DFT results

We ran DFT-LDA on Sn substituting for Sb in Ga3PAsSb [P21] (1 in 8) (remark: doubtful) and found that its substitution energy is 0.61 eV.
We ran rVV10+SOC on a sheet of monoclinic NpSe₃ [P2₁/m, no. 11] (1 layer) and found that its theoretical band gap is 0.00 eV.
When the cubic Rh₆Al₂B(111) surface [Fm3̄m, no. 225] (18.0 Å film) is calculated with r²SCAN, the mean distance to the nearest neighbour is 2.165 Å, the distance between the film's outermost nuclei is 15.72 Å and the shortest distance between two atoms is 1.990 Å.
When a Ga atom occupying a Ge lattice site in natisite-type Na₂TiGeO₅ (1 in 4) is calculated with r²SCAN, the net spin moment of the cell is 1 μB and the largest spin moment on one atom is 0.112 μB.